Task: estimate the r2SCAN+D3(BJ) result for a sheet of Zr2SSeTe2 [Pm] (1 layer).
Answer: ionization potential (IP) 5.00 eV

Q: What does PET-OMAD-S (machine-learned potential) give for Si substituting for Ge in La4GeAs2 [I-42d] (1 in 4)?
A: The substitutional energy is 0.35 eV.

Q: What does SG4 give for a neutral germanium-on-gold antisite (Ge_Au) in ZrAuGe₂ [P4/mmm, tetragonal] (32-atom cell, from the pure elements) (remark: doubtful: it includes the strain energy of another functional's geometry)?
A: The energy of formation is 0.50 eV.

Q: What does r²SCAN give for the (10-10) surface of Ni3Au2CuSn6 [P-31m] (12.2 Å film)?
A: The average nearest-neighbor distance is 2.584 angstrom, the z_max − z_min of the slab's atomic positions is 10.15 angstrom and the shortest interatomic distance is 2.533 angstrom.

Q: What does GGA-PBEsol give for the (100) surface of ZrTiZnGa [I-4m2] (4.1 Å film)?
A: The WF is 3.77 eV.

Task: estimate the r²SCAN result for Fe₆Al₃InSi₆ [P1, triclinic] (remark: doubtful).
Answer: directionally averaged hole effective mass (harmonic mean) 0.566 mₑ

Q: What does r²SCAN give for a neutral arsenic-site vacancy (V_As) (site 4 of 4) in In₃Ga₃P₂As₄ [P1, triclinic] (24-atom cell, from the pure elements)?
A: The energy of formation is 2.70 eV.

Task: estimate the HSE result for the Ir₂CoZn(100) surface [I4̄m2, tetragonal] (3.7 Å film).
Answer: calculated Eg 0.00 eV